Simulation summary

r2SCAN+rVV10 on rescaled PBEsol geometries predicts that the B step (close-packed, with a triangular microfacet) on the (111) surface of Ni (Fm-3m) (unreconstructed, one layer high, from the vicinal (553) surface with terraces 9.2 Å wide) (remark: this method missed its lab check) has a step formation energy per period of 422 meV and a step formation energy per length of 172.1 meV/Å.